First-principles data

NaZrBO4 (#62), temperature: 300, mass of: Na, mass: 40.1 by Boltzmann equation in PET-MAD, on a structure that the potential relaxed and DFT didn't, with Na's mass set to 40.1 -> share of the lattice thermal conductivity that is tunnelling between modes at 300 K by the Boltzmann equation in a learned potential, with one element's mass changed 10.66 %, share of the heat-carrying phonons' scattering that is by four-phonon collisions at 300 K by the Boltzmann equation in a learned potential, with one element's mass changed 14.1 %, free path beyond which half of the heat is carried at 300 K by the Boltzmann equation in a learned potential, with one element's mass changed 12.6 nm, lattice thermal conductivity along a at 300 K by the Boltzmann equation in a learned potential, with one element's mass changed 1.96 W/(m K), lattice thermal conductivity along b at 300 K by the Boltzmann equation in a learned potential, with one element's mass changed 6.43 W/(m K), lattice thermal conductivity along c at 300 K by the Boltzmann equation in a learned potential, with one element's mass changed 2.53 W/(m K)
RaSrMgP2 (Cmc21), temperature: 300, mass of: Ra, mass: 137.3 by Boltzmann equation in PET-MAD, on a structure that the potential relaxed and DFT didn't, with Ra's mass set to 137.3 -> share of the lattice thermal conductivity that is tunnelling between modes at 300 K by the Boltzmann equation in a learned potential, with one element's mass changed 5.51 %, share of the heat-carrying phonons' scattering that is by four-phonon collisions at 300 K by the Boltzmann equation in a learned potential, with one element's mass changed 12.4 %, free path beyond which half of the heat is carried at 300 K by the Boltzmann equation in a learned potential, with one element's mass changed 25.1 nm, lattice thermal conductivity along a at 300 K by the Boltzmann equation in a learned potential, with one element's mass changed 2.72 W/(m K), lattice thermal conductivity along b at 300 K by the Boltzmann equation in a learned potential, with one element's mass changed 1.54 W/(m K), lattice thermal conductivity along c at 300 K by the Boltzmann equation in a learned potential, with one element's mass changed 1.53 W/(m K)
K2Mg3Ge5O14 (#2), temperature: 300, mass of: Mg, mass: 63.5 by Boltzmann equation in PET-OMat, on a structure that the potential relaxed and DFT didn't, with Mg's mass set to 63.5 -> share of the lattice thermal conductivity that is tunnelling between modes at 300 K by the Boltzmann equation in a learned potential, with one element's mass changed 47.47 %, share of the heat-carrying phonons' scattering that is by four-phonon collisions at 300 K by the Boltzmann equation in a learned potential, with one element's mass changed 13.1 %, free path beyond which half of the heat is carried at 300 K by the Boltzmann equation in a learned potential, with one element's mass changed 1.8 nm, lattice thermal conductivity along a at 300 K by the Boltzmann equation in a learned potential, with one element's mass changed 1.03 W/(m K), lattice thermal conductivity along b at 300 K by the Boltzmann equation in a learned potential, with one element's mass changed 1.03 W/(m K), lattice thermal conductivity along c at 300 K by the Boltzmann equation in a learned potential, with one element's mass changed 1.06 W/(m K)
La2Sn2O7 (Fd-3m), temperature: 300, mass of: La, mass: 175.0 by Boltzmann equation in PET-MAD, on a structure that the potential relaxed and DFT didn't, with La's mass set to 175 -> share of the lattice thermal conductivity that is tunnelling between modes at 300 K by the Boltzmann equation in a learned potential, with one element's mass changed 8.81 %, share of the heat-carrying phonons' scattering that is by four-phonon collisions at 300 K by the Boltzmann equation in a learned potential, with one element's mass changed 10.1 %, free path beyond which half of the heat is carried at 300 K by the Boltzmann equation in a learned potential, with one element's mass changed 35.7 nm, lattice thermal conductivity along a at 300 K by the Boltzmann equation in a learned potential, with one element's mass changed 5.31 W/(m K), lattice thermal conductivity along b at 300 K by the Boltzmann equation in a learned potential, with one element's mass changed 5.31 W/(m K), lattice thermal conductivity along c at 300 K by the Boltzmann equation in a learned potential, with one element's mass changed 5.31 W/(m K)
NaPN2 (I-42d), temperature: 300, mass of: Na, mass: 6.9 by Boltzmann equation in PET-MAD, on a structure that the potential relaxed and DFT didn't, with Na's mass set to 6.9 -> share of the lattice thermal conductivity that is tunnelling between modes at 300 K by the Boltzmann equation in a learned potential, with one element's mass changed 1.98 %, share of the heat-carrying phonons' scattering that is by four-phonon collisions at 300 K by the Boltzmann equation in a learned potential, with one element's mass changed 9.1 %, free path beyond which half of the heat is carried at 300 K by the Boltzmann equation in a learned potential, with one element's mass changed 50.1 nm, lattice thermal conductivity along a at 300 K by the Boltzmann equation in a learned potential, with one element's mass changed 25.37 W/(m K), lattice thermal conductivity along b at 300 K by the Boltzmann equation in a learned potential, with one element's mass changed 25.37 W/(m K), lattice thermal conductivity along c at 300 K by the Boltzmann equation in a learned potential, with one element's mass changed 17.74 W/(m K)
MgNiGe3O8 (R-3m), temperature: 300, mass of: Ge, mass: 58.7 by Boltzmann equation in PET-OMat, on a structure that the potential relaxed and DFT didn't, with Ge's mass set to 58.7 -> share of the lattice thermal conductivity that is tunnelling between modes at 300 K by the Boltzmann equation in a learned potential, with one element's mass changed 5.67 %, share of the heat-carrying phonons' scattering that is by four-phonon collisions at 300 K by the Boltzmann equation in a learned potential, with one element's mass changed 2.7 %, free path beyond which half of the heat is carried at 300 K by the Boltzmann equation in a learned potential, with one element's mass changed 35.1 nm, lattice thermal conductivity along a at 300 K by the Boltzmann equation in a learned potential, with one element's mass changed 13.77 W/(m K), lattice thermal conductivity along b at 300 K by the Boltzmann equation in a learned potential, with one element's mass changed 13.77 W/(m K), lattice thermal conductivity along c at 300 K by the Boltzmann equation in a learned potential, with one element's mass changed 4.62 W/(m K)
SrLa2Te4 (#122), temperature: 300, mass of: Sr, mass: 207.2 by Boltzmann equation in PET-MAD, on a structure that the potential relaxed and DFT didn't, with Sr's mass set to 207.2 -> share of the lattice thermal conductivity that is tunnelling between modes at 300 K by the Boltzmann equation in a learned potential, with one element's mass changed 19.03 %, share of the heat-carrying phonons' scattering that is by four-phonon collisions at 300 K by the Boltzmann equation in a learned potential, with one element's mass changed 9.1 %, free path beyond which half of the heat is carried at 300 K by the Boltzmann equation in a learned potential, with one element's mass changed 10.8 nm, lattice thermal conductivity along a at 300 K by the Boltzmann equation in a learned potential, with one element's mass changed 0.82 W/(m K), lattice thermal conductivity along b at 300 K by the Boltzmann equation in a learned potential, with one element's mass changed 0.82 W/(m K), lattice thermal conductivity along c at 300 K by the Boltzmann equation in a learned potential, with one element's mass changed 0.93 W/(m K)
La2SO6 (#15), temperature: 300, mass of: La, mass: 209.0 by Boltzmann equation in PET-MAD, on a structure that the potential relaxed and DFT didn't, with La's mass set to 209 -> share of the lattice thermal conductivity that is tunnelling between modes at 300 K by the Boltzmann equation in a learned potential, with one element's mass changed 10.00 %, share of the heat-carrying phonons' scattering that is by four-phonon collisions at 300 K by the Boltzmann equation in a learned potential, with one element's mass changed 9.0 %, free path beyond which half of the heat is carried at 300 K by the Boltzmann equation in a learned potential, with one element's mass changed 9.3 nm, lattice thermal conductivity along a at 300 K by the Boltzmann equation in a learned potential, with one element's mass changed 2.00 W/(m K), lattice thermal conductivity along b at 300 K by the Boltzmann equation in a learned potential, with one element's mass changed 3.50 W/(m K), lattice thermal conductivity along c at 300 K by the Boltzmann equation in a learned potential, with one element's mass changed 3.39 W/(m K)
In2MoO6 (#136), temperature: 300, mass of: Mo, mass: 127.6 by Boltzmann equation in PET-MAD, on a structure that the potential relaxed and DFT didn't, with Mo's mass set to 127.6 -> share of the lattice thermal conductivity that is tunnelling between modes at 300 K by the Boltzmann equation in a learned potential, with one element's mass changed 8.08 %, share of the heat-carrying phonons' scattering that is by four-phonon collisions at 300 K by the Boltzmann equation in a learned potential, with one element's mass changed 7.1 %, free path beyond which half of the heat is carried at 300 K by the Boltzmann equation in a learned potential, with one element's mass changed 20.4 nm, lattice thermal conductivity along a at 300 K by the Boltzmann equation in a learned potential, with one element's mass changed 9.06 W/(m K), lattice thermal conductivity along b at 300 K by the Boltzmann equation in a learned potential, with one element's mass changed 9.06 W/(m K), lattice thermal conductivity along c at 300 K by the Boltzmann equation in a learned potential, with one element's mass changed 7.65 W/(m K)
spinel MgSc2Te4, temperature: 300, mass of: Te, mass: 38.0 by Boltzmann equation in PET-MAD, on a structure that the potential relaxed and DFT didn't, with Te's mass set to 38 -> share of the lattice thermal conductivity that is tunnelling between modes at 300 K by the Boltzmann equation in a learned potential, with one element's mass changed 4.03 %, share of the heat-carrying phonons' scattering that is by four-phonon collisions at 300 K by the Boltzmann equation in a learned potential, with one element's mass changed 7.2 %, free path beyond which half of the heat is carried at 300 K by the Boltzmann equation in a learned potential, with one element's mass changed 93.8 nm, lattice thermal conductivity along a at 300 K by the Boltzmann equation in a learned potential, with one element's mass changed 6.06 W/(m K), lattice thermal conductivity along b at 300 K by the Boltzmann equation in a learned potential, with one element's mass changed 6.06 W/(m K), lattice thermal conductivity along c at 300 K by the Boltzmann equation in a learned potential, with one element's mass changed 6.06 W/(m K)